When an Al atom occupying a Zn lattice site (AlZn) in zinc telluride (charge +1, no free-carrier scattering, 1e20 defects/cm³, 300 K, relaxation-time approximation) is calculated with HSE06 (partly with r2SCAN force constants) + T-matrix and Boltzmann transport (remark: the same calculation in r2SCAN missed its lab check on dopants that give free carriers; the defect's scattering is probably a little low), the phonon frequency at 50% cumulative lattice thermal conductivity is 0.94 THz and the phonon mean free path (MFP) at which cumulative κ reaches 50% of the total is 450 nm.

When a Co atom occupying an Al lattice site (CoAl) in aluminum nitride (charge +1, 5 unpaired electrons, no free-carrier scattering, 1e20 defects/cm³, 300 K, relaxation-time approximation) is calculated with r2SCAN + T-matrix and Boltzmann transport (remark: this method missed its lab check on dopants that give free carriers; the defect's scattering is probably a little low; leaves out scattering by the defect's spin or reorientation), the phonon frequency at 50% cumulative lattice thermal conductivity is 3.4 THz and the phonon mean free path (MFP) at which cumulative κ reaches 50% of the total is 560 nm.

When Na on Ge's site in diamond-cubic Ge (space group Fd-3m) (charge -3, Na relaxed off the site, like an interstitial beside a vacancy, no free-carrier scattering, 1e20 defects/cm³, 300 K, relaxation-time approximation) is calculated with r2SCAN + T-matrix and Boltzmann transport (remark: this method missed its lab check on dopants that give free carriers; rough, as an atom is too loosely held to be harmonic), the phonon frequency at 50% cumulative lattice thermal conductivity is 0.85 THz and the phonon mean free path (MFP) at which cumulative κ reaches 50% of the total is 830 nm.

When a B atom occupying an O lattice site (BO) in magnesium oxide (neutral, 3 unpaired electrons, 1e20 defects/cm³, 300 K, relaxation-time approximation) is calculated with PBEsol (partly with r2SCAN force constants) + T-matrix and Boltzmann transport (remark: the same calculation in r2SCAN missed its lab check; leaves out scattering by the defect's spin or reorientation), the phonon frequency at 50% cumulative lattice thermal conductivity is 5.9 THz and the phonon mean free path (MFP) at which cumulative κ reaches 50% of the total is 38 nm.